Computed values

Task: estimate the r2SCAN result for Ca$_2$LaTaO$_6$ [Pc, no. 7].
Answer: n-type DOS effective mass 1.7 m0, effective conduction band density of states (300 K) 5.4e+19 per cm³, gap to the next-higher conduction band 0.16 eV, hole effective mass 4.8 m0, hole density-of-states effective mass 5.9 m0 and VB effective density of states at room temperature 3.6e+20 per cm³

Task: estimate the r²SCAN+rVV10 result for Cs$_3$Er$_2$Br$_9$ [R$\bar{3}$c, no. 167].
Answer: n-type DOS effective mass 3.7 m0, effective conduction band density of states (300 K) 1.8e+20 per cm³, gap to the next-higher conduction band 0.00 eV, hole effective mass 1.9 m0, hole density-of-states effective mass 1.7 m0 and VB effective density of states at room temperature 5.4e+19 per cm³

Q: What does r²SCAN+rVV10 give for C$_7$H$_{10}$AgClN$_2$O$_4$ [P$\bar{1}$, no. 2]?
A: The n-type DOS effective mass is 6.9 m0, the effective conduction band density of states (300 K) is 4.5e+20 per cm³, the gap to the next-higher conduction band is 0.12 eV, the hole effective mass is 11 m0, the hole density-of-states effective mass is 7.9 m0 and the VB effective density of states at room temperature is 5.6e+20 per cm³.

Q: What does r2SCAN give for FrSc(CO3)2 [C2/c]?
A: The n-type DOS effective mass is 1.1 m0, the effective conduction band density of states (300 K) is 3e+19 per cm³, the gap to the next-higher conduction band is 0.17 eV, the hole effective mass is 4.6 m0, the hole density-of-states effective mass is 9.3 m0 and the VB effective density of states at room temperature is 7.2e+20 per cm³.

Q: What does r2SCAN give for Sr$_3$TiGe$_2$O$_9$ [P$\bar{3}$m1, no. 164]?
A: The n-type DOS effective mass is 0.78 m0, the effective conduction band density of states (300 K) is 1.7e+19 per cm³, the gap to the next-higher conduction band is 0.14 eV, the hole effective mass is 1.8 m0, the hole density-of-states effective mass is 4.7 m0 and the VB effective density of states at room temperature is 2.6e+20 per cm³.

Q: What does r²SCAN+rVV10 give for KAsBr$_3$ [C2/m, no. 12]?
A: The n-type DOS effective mass is 3.0 m0, the effective conduction band density of states (300 K) is 1.3e+20 per cm³, the gap to the next-higher conduction band is 0.21 eV, the hole effective mass is 3.2 m0, the hole density-of-states effective mass is 3.0 m0 and the VB effective density of states at room temperature is 1.3e+20 per cm³.

Q: What does r2SCAN give for EuMgNiH$_4$ [P2$_1$3, no. 198]?
A: The n-type DOS effective mass is 2.6 m0, the effective conduction band density of states (300 K) is 1.1e+20 per cm³, the CB1–CB2 separation within the CBM spin channel is 0.00 eV, the energy separation to the opposite-spin conduction band minimum is 0.36 eV, the hole effective mass is 30 m0 and the hole density-of-states effective mass is 18 m0.

Task: estimate the r²SCAN+U result for SrV(AsO$_4$)$_2$ [C2/m, no. 12].
Answer: n-type DOS effective mass 6.7 m0, effective conduction band density of states (300 K) 4.3e+20 per cm³, CB1–CB2 separation within the CBM spin channel 0.16 eV, hole effective mass 8.1 m0, hole density-of-states effective mass 8.3 m0 and VB effective density of states at room temperature 6e+20 per cm³

Q: What does r²SCAN+U give for Zn(VO)2(PO4)2 [Fdd2]?
A: The n-type DOS effective mass is 5.5 m0, the effective conduction band density of states (300 K) is 3.2e+20 per cm³, the CB1–CB2 separation within the CBM spin channel is 0.00 eV, the energy separation to the opposite-spin conduction band minimum is 0.84 eV, the hole effective mass is 8.0 m0 and the hole density-of-states effective mass is 11 m0.

Task: estimate the r2SCAN result for ordered Hg$_{0.5}$Zn$_{0.5}$CrO$_4$ [P$\bar{3}$m1, no. 164].
Answer: n-type DOS effective mass 7.1 m0, effective conduction band density of states (300 K) 4.7e+20 per cm³, gap to the next-higher conduction band 0.57 eV, hole effective mass 2.3 m0, hole density-of-states effective mass 3.8 m0 and VB effective density of states at room temperature 1.9e+20 per cm³

Q: What does r2SCAN give for Bi$_2$O$_2$Te (bismuth oxytelluride) [I4/mmm, no. 139]?
A: The n-type DOS effective mass is 0.32 m0, the effective conduction band density of states (300 K) is 4.6e+18 per cm³, the gap to the next-higher conduction band is 2.12 eV, the hole effective mass is 0.37 m0, the hole density-of-states effective mass is 2.3 m0 and the VB effective density of states at room temperature is 9e+19 per cm³.

Q: What does r2SCAN give for CsSb$_2$F$_{11}$ [P2$_1$/c, no. 14]?
A: The n-type DOS effective mass is 0.98 m0, the effective conduction band density of states (300 K) is 2.4e+19 per cm³, the gap to the next-higher conduction band is 0.18 eV, the hole density-of-states effective mass is 32 m0, the VB effective density of states at room temperature is 4.6e+21 per cm³ and the ΔE(VB1–VB2) is 0.00 eV.